First-principles data

## triclinic Ag$_{4}$S$_{6}$SeTe [P1, no. 1]
MS1 results
remark: doubtful: it includes the strain energy of another functional's geometry
mixing energy relative to Ag$_2$TeS$_3$ and Ag$_2$SeS$_3$ in the Cc structure: 2.073 meV atom⁻¹